Calculated properties

1. a-InGaZnO (In:Ga:Zn = 2:1:1), O atom (bonded to 3 In; 3.48 Å from the defect) at interstitial H (charge -1; as a hydroxyl; nearest metals Zn at 2.5 Å, Zn at 2.6 Å, In at 2.6 Å, In at 2.8 Å and Ga at 2.8 Å): DFT-r2SCAN (remark: such values missed their lab check; a learned potential made the glass; metals trap two of the electrons, and in HSE06 such forms are almost never as stable as charge +1; includes a lasting rearrangement of the glass) ¹⁷O C_Q 4.91 MHz, quadrupole asymmetry parameter η 0.40
2. gaseous methane (CH4), C atom (bonded to 4 H), isolated molecule: r2SCAN on r2SCAN+rVV10 geometries Q_Bader of C (ground state) -0.06 e, Bader charge of C with the core hole (hole charge included) -1.16 e
3. gas-phase dissociation Ta(NtBu)Br2⁺ → Ta(NtBu)Br⁺ + Br: ωB97M-V//ωB97X-D3(BJ) (remark: not checked against measurements) D(0 K) 3.85 eV
4. gas-phase protolysis InCp + HCOOH → In(HCOO) + CpH: r2SCAN-D4//ωB97X-D3(BJ) molar reaction enthalpy Δ_rH at T = 298 K 0.1 kJ mol⁻¹
5. gas-phase reaction GeCl3(O2CH) → GeHCl3 + CO2: r2SCAN-D4//PBE0-D3(BJ) (remark: not checked against measurements) ΔH(298 K) of reaction -5.2 kJ mol⁻¹
6. a-InGaZnO (In:Ga:Zn = 1:3:6), Zn atom (neighbours O at 1.87, 1.96 and 1.98 Å; nearest metal Ga at 3.02 Å; 1.94 Å from the defect) with the most spin in its sphere at an O vacancy (charge +1; the missing O was bonded to 1 In, 2 Ga and 1 Zn; nearest metals Ga at 1.7 Å, Zn at 1.9 Å, In at 2.5 Å, Ga at 2.7 Å and Ga at 3.0 Å): HSE06 on r2SCAN geometries (remark: not checked against measurements; a learned potential made the glass; it may ionize in a larger cell; the isotropic part lacks core polarization; this form is never the stable one in HSE06) ⁶⁷Zn isotropic hyperfine parameter A_iso 237 MHz, zinc-67 principal hyperfine parameter A of smallest magnitude 229 MHz, ⁶⁷Zn hyperfine principal value (intermediate in magnitude) 230 MHz, principal ⁶⁷Zn HFCC (largest in magnitude) 253 MHz
7. Ti vacancy in a stack of monoclinic ZrO2(010) between TiN(001) electrodes, interface 1, electrode-side interfacial plane, coordination 5 N + 1 O, 9.2×10^13 cm^-2: DFT-HSE06 (remark: one site in one model; includes a wider rearrangement of the stack; another form of the defect shifts it differently; only its sign was checked against measurements) ΔSBH for electrons (positive = increase in effective work function) 0.03 eV
8. the gas-phase reaction ScF → Sc + F: ωB97M(2)//PBE0-D3(BJ) (remark: not checked against measurements; a ground state's spin is unsure) DH_298 (bond dissociation enthalpy) 588.7 kJ mol⁻¹
9. dissociative ionization of gas-phase ZrHF2 by electron impact to give ZrHF⁺ + F + 2e⁻: CCSD(T)//ωB97X-D3(BJ) (remark: not checked against measurements) thermochemical threshold E_th(0 K) 14.06 eV
10. ZB InP, In vacancy, charge -1, spin 1, about C2v symmetry, nucleus: In with 4 P at 2.55 to 2.57 Å, 2.56 Å from the atom with the most spin, mean of 6 alike: PBEsol on HSE06 geometries (remark: a lower, rearranged state exists; the ground state is unsure; the isotropic part lacks core polarization) indium-115 isotropic HFC constant -34.1 MHz, axial hyperfine parameter b for indium-115 (with A∥ = a + 2b) 1.55 MHz
11. fcc Ir (Fm-3m), F migration by the interstitial mechanism, path: the lowest for long-range travel: DFT-r2SCAN migration energy 1.56 eV
12. a Si dangling bond (backed by two Si and one O) near the interface of SiO2 on Si(001), 1.3 Å into the Si from interface 1: DFT-r2SCAN (remark: one site in one model; shallow levels aren't counted) equilibrium charge state at E_F = E_VBM of Si 1 e, stable defect charge at the n-type limit of the Si gap (E_F = E_CBM) 0.00 e
13. corundum (Al2O3), Mn at the Al position, lowest-energy structure taken separately for each charge: DFT-HSE06 (remark: the supercell may bias an open shell's anisotropy; not checked against measurements) ΔE_form at ε_vol = -1.5% (hydrostatic), q = +1, E_F at VBM 33 meV, ΔE_form at ε_vol = +1.5% (hydrostatic), q = +1, E_F at VBM -31 meV, strain-induced shift in formation energy under -2% in-plane biaxial strain on (001), q = +1, E_F = E_VBM 116 meV, strain-induced shift in formation energy under +2% in-plane biaxial strain on (001), q = +1, E_F = E_VBM 94 meV, ΔE_form (-1% strain, uniaxial stress ∥ [100], q = +1, E_F at VBM, most stable orientation) 22 meV, ΔE_form (+1% strain, uniaxial stress ∥ [100], q = +1, E_F at VBM, most stable orientation) 18 meV
14. Ce-alloyed anatase TiO2 with 2 Ce on the Ti sublattice per 8 formula units, P-1, one SQS, σ_ij = 0, ideal anatase frame with a ≤ b: DFT (LDA) (remark: the same calculation in PBEsol on the r2SCAN+rVV10 structure missed its lab check; the anatase cell is partly reconstructed) a-axis high-frequency permittivity ε_∞ 6.59, relative permittivity at optical frequencies for E ∥ b 7.14, optical permittivity ε_∞ along c 6.33
15. the aqueous reaction HOCl + GeH2(GeH3)2 → HCl + GeH2(GeH3)(OGeH3), undissociated molecules at 1 mol/L in pure water, no explicit solvent: ωB97M-V/SMD//B3LYP-D4 (remark: checked against only a few measurements) ΔG_rxn at 25 °C -256.7 kJ mol⁻¹, Δ_rE (electronic) -259.5 kJ mol⁻¹
16. orthorhombic CaSi (Cmcm), Si-on-Ca antisite: RPBE + dilute-defect thermodynamics (remark: not checked against measurements) apparent defect formation energy at 300 °C, stoichiometric composition 1.97 eV, apparent defect formation energy at 300 °C, 0.2 at.% excess Ca 4.43 eV, apparent defect formation energy at 300 °C, 0.2 at.% excess Si -0.01 eV
17. 3C-SiC (F-43m) with Ga on 3.12% of the C sites (1.5×10²¹ cm⁻³), periodic array of neutral dopants, at the undoped r2SCAN lattice, no spin-orbit coupling: TASK on r2SCAN geometries (remark: not checked against measurements) doping-induced shift ΔE of the lowest sublevel of the split CB edge for minority-spin electrons -0.151 eV, spectral weight of the lowest level of the split conduction band edge (minority spin) 31 %, minority-spin CB edge shift (doped − undoped), second-lowest split level 0.141 eV, spectral weight of the 2nd-lowest sublevel of the split CB edge for minority spin 65 %
18. amorphous SiO2 with 4.1 OH/nm², tris(acetylacetonato)ruthenium adsorbed on a full inhibitor layer of (dimethylamino)trimethylsilane (bound by SiMe3(NMe2) + H* → SiC3H9* + C2H7N; 2.8 per nm²), less one molecule per cell,, 1.45 nm² slab cell, gas phase at 10 Pa: transition-state theory on rev-vdW-DF2//r2SCAN+rVV10 (remark: not checked against measurements; crowded by its periodic images; one patch of a glass that a learned potential made; the slab has a lower form; with estimated vibrations) lg θ_eq for molecular adsorption at 250 °C, with no reactions considered -8.8
19. acid dissociation [Co(HO2)(H2O)5]²⁺ ⇌ [Co(O2)(H2O)5]⁺ + H⁺ in water, ligand, in any protonation state: peroxide: r2SCAN-D4/SMD//B3LYP-D4 with no outer waters and a literature proton hydration energy (remark: the same calculation in ωB97M-V/SMD missed its lab check; the method's mean absolute error on like measurements is 4.0 log units; a ligand is largely a radical, so the oxidation state is only formal) pKa (25 °C) -3.1
20. InGaZnO4 glass, reaction Zn-O + H2O → Zn-OH + H-O of one molecule with one Zn-O bond, at one 2.06 Å bond picked as typical, with the attacked Zn bonded to 5 O, and the leaving O to 1 Ga, 1 Zn and 2 In at angles of 95°, 104° and 125° to the bond: r2SCAN+rVV10 (remark: this method missed its lab check on reaction energies; a learned potential made the glass; other bonds change too; the search is unsure in glasses with a metal; the molecule falls apart with no barrier; includes a lasting rearrangement of the glass) ΔE_rxn (vs. free molecule + empty glass, negative = favourable) 0.92 eV
21. otherwise H-passivated Si(001)-2×1 surface, reaction SiH3CH3(g) → SiH3* + CH3* (dissociative adsorption) at neighbouring atoms of two dimers in one row (bare Si and bare Si), 2.36 nm² surface cell: transition-state theory on r2SCAN+rVV10 (remark: this method missed its lab check on barriers) log10 of the rate constant in s⁻¹ from the adsorbed state at 800 °C 7.1
22. cubic V (Im-3m), N in an interstitial position, in 1 bar NH3 + 1 bar H2, provided no compound precipitates: DFT-r2SCAN (remark: this method missed its lab check on heats of solution; run without spin, though r2SCAN would give the crystal moments; beyond the dilute limit, so only a formal value) log₁₀ c_eq (dissolved N atoms per host atom, T = 100 °C) 36.7, log₁₀ c_eq (dissolved N atoms per host atom, T = 400 °C) 21.1, log₁₀ c_eq (dissolved N atoms per host atom, T = 800 °C) 14.0
23. hexagonal TaN (P-62m), Cl bound to the N vacancy, 5 Ta and 4 N around the chlorine atom: r2SCAN+rVV10 on rescaled r2SCAN geometries (remark: not checked against measurements; the small cell strains the interstitial, raising its energy) interstitial Cl–vacancy binding energy without zero-point correction (positive = attractive) 3.63 eV, energy released when the vacancy captures an interstitial Cl atom (positive if exothermic, with r²SCAN zero-point correction) 3.63 eV
24. O-site N dopant in amorphous InGaZnO (In/Ga/Zn = 4/1/1), at the position of a host O atom formerly bound to In (2.07 Å), In (2.10 Å) and In (2.23 Å): DFT-r2SCAN (remark: a learned potential made the glass; not checked against measurements, and a related check on crystals missed; a single hole may be bound too weakly; one site in one model) effective correlation energy U_eff -0.18 eV
25. one Ir atom on suspended single-layer 1T-PtS2 with a closest-spaced pair of V_S, one per face: RPBE on r2SCAN+rVV10 geometries (remark: not checked against measurements; the empty opening is metastable; a trap on the path costs more to leave; leaving the opening costs more) through-sheet diffusion barrier from where the atom lands 1.50 eV
26. gaseous GaHF, name: fluorohydridogallium: binary-encounter-Bethe (BEB) theory on Hartree-Fock orbitals with an ωB97M-V threshold (remark: not checked against measurements) electron-impact total ionization cross section (TICS) at 70 eV 4.21 Å², electron-impact total ionization cross section (TICS) at 100 eV 4.29 Å², electron-impact total ionization cross section (TICS) at 200 eV 3.76 Å², electron-impact total ionization cross section (TICS) at 500 eV 2.51 Å², electron-impact total ionization cross section (TICS) at 1000 eV 1.64 Å²
27. cubic ScAl3 (Pm-3m), freestanding NW (wire axis ∥ [100], D = 0.92 nm), 16 atoms/cell, cell formula Al12Sc4: DFT-r2SCAN fractional coordination loss 1 − ⟨Z⟩/Z_bulk of the ideal cut (neighbors within 3.47 Å) 31 %, proportion of under-coordinated atoms in the unrelaxed, as-cut geometry 88 %
28. clean (111) surface of copper, RuO4 adsorbed on a full inhibitor layer of benzenethiol (bound by PhSH → C6H5S* + ½ H2; 5.4 per nm²), less one molecule per cell,, 1.48 nm² supercell: transition-state theory on r2SCAN+rVV10 (remark: not checked against measurements; it binds more strongly between the inhibitors; the adsorbed precursor is ionized, so this holds only at about one per cell; with estimated vibrations) Arrhenius E_des for intact molecular desorption at 250 °C 0.79 eV, base-10 logarithm of the Arrhenius A factor for non-dissociative desorption in s⁻¹ at 250 °C 15.4, lg(k_des/s⁻¹), molecular desorption, T = 150 °C 6.0, lg(k_des/s⁻¹), molecular desorption, T = 250 °C 7.8, lg(k_des/s⁻¹), molecular desorption, T = 350 °C 9.0
29. one antimony atom incorporated on the niobium sublattice of NbSi2 at 1.2 Å below the silicon-terminated (10-12) face, structural relaxation displaces antimony from the site: RPBE on rescaled rev-vdW-DF2 geometries (remark: the same calculation in rev-vdW-DF2 missed its lab check on pure metals) formation energy of substitutional Sb at the Nb site relative to SbH3(g) − 3/2 H2(g) and Nb(s) 0.93 eV
30. Pt in place of one Si atom 2.5 Å below the Si-terminated tetragonal WSi2(112) surface: BEEF-vdW on rescaled rev-vdW-DF2 geometries (remark: the same calculation in rev-vdW-DF2 missed its lab check on pure metals; metastable, as a structure with a displaced host atom lies over 1 eV lower) substitutional formation energy E_form (Pt supplied by solid platinum, Si removed to solid silicon) 1.55 eV, E_segr from a like site at 4.4 Å depth to this site (negative if exothermic) -0.45 eV
31. lone Rh atom on a substrate-free pristine 1H-MoSe2 single layer: RPBE on r2SCAN+rVV10 geometries (remark: not checked against measurements) through-sheet diffusion barrier from where the atom lands 2.31 eV
32. V_O near the SiO2/GaN interface on the polar faces of GaN, GaN(000-1)/a-SiO2, N face, interface 2, 2.7 Å into a-SiO2, site coordinated by 2 Si: DFT-HSE06 (remark: one site in one model; not converged with the cell's size; this method missed its lab check) effective correlation energy U (negative for negative-U behavior), charge state +1 -1.47 eV